{"formula": "FeTi2V3", "sg": "R-3m", "case": "neutral titanium vacancy defect (Va_Ti), 24-atom host supercell", "xc": "PBEsol", "DOS within ~0.4 eV of E_F [states/eV per atom]": 1.211}
{"formula": "Nb5Si3", "sg": "Fmmm", "case": "Ta substituting for Nb (11-fold site), 1 in 20", "xc": "r2SCAN", "DOS within ~0.4 eV of E_F [states/eV per atom]": 0.389}
{"formula": "Ag5Au4In4Ni3", "sg": "P-43m", "xc": "r2SCAN", "remark": "doubtful: two programs disagree under PBEsol", "193 nm refractive index": 1.177}
{"formula": "InSSb", "sg": "C2/m", "case": "free-standing 2D crystal, thickness of 2 layers", "xc": "rVV10", "ionization energy [eV]": 5.4}
{"formula": "Cd2ZnSeTe2", "sg": "Cmc21", "case": "(010) surface, 11.4 Å film", "xc": "r2SCAN", "electron affinity [eV]": 3.9}
{"formula": "Ti3InN", "sg": "R-3m", "case": "W substituting for Ti, 1 in 21", "xc": "HSE06", "theoretical E_gap (HOMO-LUMO) [eV]": 0.000}
{"formula": "(010) ordered ZnS0.4Se0.2Te0.4 surface", "sg": "Cm", "case": "6.0-Å-thick slab", "xc": "GAM", "remark": "doubtful: it includes the strain energy of another functional's geometry", "E_surf [J/m²]": 0.2}
{"formula": "N3Sc2Zr", "sg": "P-3m1", "xc": "PET-OMat-S (machine-learned potential)", "E_form [eV per atom]": -2.0}